First-principles data

At the r²SCAN level, Cr2AlB2 in P4/mbm shows a plasma frequency of 3.43 eV, an rms Fermi velocity ⟨v_F²⟩^(1/2) of 3.13 ×10⁵ m/s, a ρ_0λ product of 13.8 ×10⁻¹⁶ Ω m², a lowest Drude plasma frequency of 2.09 eV, a maximum plasma frequency of 5.16 eV and a best-axis ρλ of 6.46 ×10⁻¹⁶ Ω m².
At the r²SCAN level, LaMnIrSi2 in I-4m2 shows a plasma frequency of 2.15 eV, an rms Fermi velocity ⟨v_F²⟩^(1/2) of 3.00 ×10⁵ m/s, a ρ_0λ product of 34.1 ×10⁻¹⁶ Ω m², a lowest Drude plasma frequency of 2.09 eV, a maximum plasma frequency of 2.19 eV and a best-axis ρλ of 33.0 ×10⁻¹⁶ Ω m².
According to r²SCAN, YAu4Ga2Al in R-3m has a plasma frequency of 5.50 eV, an rms Fermi velocity ⟨v_F²⟩^(1/2) of 8.09 ×10⁵ m/s, a ρ_0λ product of 13.9 ×10⁻¹⁶ Ω m², a lowest Drude plasma frequency of 4.60 eV, a maximum plasma frequency of 5.90 eV and a best-axis ρλ of 12.5 ×10⁻¹⁶ Ω m².
At the r²SCAN level, FePd2Pt2 in I4/mmm shows a plasma frequency of 6.07 eV, an rms Fermi velocity ⟨v_F²⟩^(1/2) of 5.16 ×10⁵ m/s, a ρ_0λ product of 7.67 ×10⁻¹⁶ Ω m², a lowest Drude plasma frequency of 2.00 eV, a maximum plasma frequency of 7.30 eV and a best-axis ρλ of 5.33 ×10⁻¹⁶ Ω m².
At the r²SCAN level, Hf3Fe2In3 in P-62m shows a plasma frequency of 3.24 eV, an rms Fermi velocity ⟨v_F²⟩^(1/2) of 4.53 ×10⁵ m/s, a ρ_0λ product of 22.8 ×10⁻¹⁶ Ω m², a lowest Drude plasma frequency of 2.35 eV, a maximum plasma frequency of 4.51 eV and a best-axis ρλ of 12.2 ×10⁻¹⁶ Ω m².
At the r²SCAN level, Nb7Mo5 in Cmmm shows a plasma frequency of 7.23 eV, an rms Fermi velocity ⟨v_F²⟩^(1/2) of 7.04 ×10⁵ m/s, a ρ_0λ product of 7.06 ×10⁻¹⁶ Ω m², a lowest Drude plasma frequency of 6.31 eV, a maximum plasma frequency of 7.78 eV and a best-axis ρλ of 6.10 ×10⁻¹⁶ Ω m².
According to r²SCAN, Sc6CuSb2 in P-62m has a plasma frequency of 2.17 eV, an rms Fermi velocity ⟨v_F²⟩^(1/2) of 2.46 ×10⁵ m/s, a ρ_0λ product of 27.2 ×10⁻¹⁶ Ω m², a lowest Drude plasma frequency of 1.52 eV, a maximum plasma frequency of 3.08 eV and a best-axis ρλ of 14.1 ×10⁻¹⁶ Ω m².
At the r²SCAN level, LaNiRh in Imma shows a plasma frequency of 3.38 eV, an rms Fermi velocity ⟨v_F²⟩^(1/2) of 3.40 ×10⁵ m/s, a ρ_0λ product of 15.2 ×10⁻¹⁶ Ω m², a lowest Drude plasma frequency of 2.97 eV, a maximum plasma frequency of 3.72 eV and a best-axis ρλ of 13.0 ×10⁻¹⁶ Ω m².
At the r²SCAN level, YSiB in P-6m2 shows a plasma frequency of 3.66 eV, an rms Fermi velocity ⟨v_F²⟩^(1/2) of 7.08 ×10⁵ m/s, a ρ_0λ product of 27.7 ×10⁻¹⁶ Ω m², a lowest Drude plasma frequency of 3.59 eV, a maximum plasma frequency of 3.70 eV and a best-axis ρλ of 26.8 ×10⁻¹⁶ Ω m².
At the r²SCAN level, Fe2Co2NiIrAl2 in P-4m2 shows a plasma frequency of 5.08 eV, an rms Fermi velocity ⟨v_F²⟩^(1/2) of 5.60 ×10⁵ m/s, a ρ_0λ product of 14.3 ×10⁻¹⁶ Ω m², a lowest Drude plasma frequency of 4.64 eV, a maximum plasma frequency of 5.28 eV and a best-axis ρλ of 13.6 ×10⁻¹⁶ Ω m².
According to r²SCAN, ZrCu4Ga in F-43m has a plasma frequency of 3.98 eV, an rms Fermi velocity ⟨v_F²⟩^(1/2) of 3.84 ×10⁵ m/s and a ρ_0λ product of 12.6 ×10⁻¹⁶ Ω m².
According to r²SCAN, PdGaSb in P42/mmc has a plasma frequency of 6.04 eV, an rms Fermi velocity ⟨v_F²⟩^(1/2) of 8.88 ×10⁵ m/s, a ρ_0λ product of 12.6 ×10⁻¹⁶ Ω m², a lowest Drude plasma frequency of 5.44 eV, a maximum plasma frequency of 6.31 eV and a best-axis ρλ of 11.7 ×10⁻¹⁶ Ω m².